DFT results

With r²SCAN, we obtain for the point defect Ag_Si in α-quartz silica (net charge -1 e) a mean QTAIM charge q(O) of 4 atoms 2.0 Å from the centre of the defect of -1.31 e, a mean QTAIM charge q(Si) of 2 atoms 3.1 Å from the centre of the defect of 3.21 e, a mean QTAIM charge q(Si) of 2 atoms 3.3 Å from the centre of the defect of 3.21 e, a mean QTAIM charge q(O) of 2 atoms 3.5 Å from the centre of the defect of -1.61 e, a mean QTAIM charge q(O) of 2 atoms 3.6 Å from the centre of the defect of -1.61 e and a mean QTAIM charge q(O) of 2 atoms 3.9 Å from the centre of the defect of -1.62 e.